{"compound": "BiTiF7", "space_group": "P21", "method": "DFT-r2SCAN", "remark": "without LO-TO splitting", "highest zone-center phonon [cm⁻¹]": 644}
{"compound": "LiSrAlF6 (LiSAF)", "method": "DFT-r2SCAN", "magnetic moment [μB per atom]": 0.00}
{"compound": "Ag2ZnSnS4", "space_group": "I-4", "experiment": "density = 4.822 g/cm³ (pirquitasite, calculated from X-ray cell, X-ray diffraction)", "method": "DFT-r2SCAN", "density [g/cm³]": 4.77, "energy above competing phases [meV/atom]": -12, "cohesive energy [eV/atom]": 3.28}
{"compound": "Ba2SiAs4", "space_group": "I-42d", "method": "DFT-r2SCAN", "density [g/cm³]": 4.92, "energy above competing phases [meV/atom]": -24, "cohesive energy [eV/atom]": 3.80}